Computed values

A surface Al atom (bonded to 4 O; 2.9 Å below the adsorbate-free surface's top heavy atom) beside reacted CF2 (turned into CH2F2O (with H2O from the slab, with no bond to the surface)) on amorphous Al2O3 with 7.2 OH per nm² (coverage 0.90 per nm²) was studied in r2SCAN+rVV10 (remark: one small patch, and a learned potential made the glass; the surface is metastable, as it has a lower form; other products may be lower), where its d_min(Al–O) equals 1.74 Å and its d_max(Al–O) equals 1.82 Å.